First-principles data

When UCoGa [P6̄2m] is calculated with DFT-LDA, the density of states within about 0.2 eV of the Fermi energy is 1.478 states/eV per atom, the spin polarization near E_F is 47.53 % and the maximum local spin moment is 0.896 μB.

We ran r²SCAN on RhPtNiGa [F4̄3m] (remark: without LO-TO splitting) and found that its highest phonon wavenumber at q = 0 (without LO–TO splitting) is 223 cm-1.

When Re₆IrCo [P4/mmm] is calculated with MACE-MPA-0 (machine-learned potential), the lowest q = 0 optical phonon frequency ν_opt (minus sign if imaginary) is 85.28 cm-1.

When AgAlS₂ [R3̄m] is calculated with r²SCAN, the formation energy per atom is -0.9 eV atom⁻¹.